DFT results

We ran transition-state theory on r²SCAN+rVV10 on the reaction Si-C + HF → Si-F + H-C of one molecule with one Si-C bond in a-SiOCN containing 11 at.% H (Si40O40N18C10H14 cell) (at one 1.84 Å bond picked for a low transition state, with the attacked Si bonded to 2 O, 1 N and 1 C, and the leaving C to 4 Si at angles of 96°, 103° and 119° to the bond) (remark: not checked against measurements; the glass is a bond-switching model; other bonds change too; the highest of 2 saddles; the H passes by way of another atom; a higher saddle may lie on the way; no tunnelling or back reaction) and found that its log10 of the prefactor in s⁻¹ (including the zero-point term, 900 °C) is 11.5.
When cadmium-site antimony in zinc blende CdS is calculated with r²SCAN, the distance from the Sb atom to its nearest neighbour, S (charge +3) is 2.37 Å, the displacement of the Sb atom from the lattice site (charge +3) is 0.00 Å, the distance from the Sb atom to its nearest neighbour, S (charge +2) is 2.50 Å and the displacement of the Sb atom from the lattice site (charge +2) is 0.03 Å.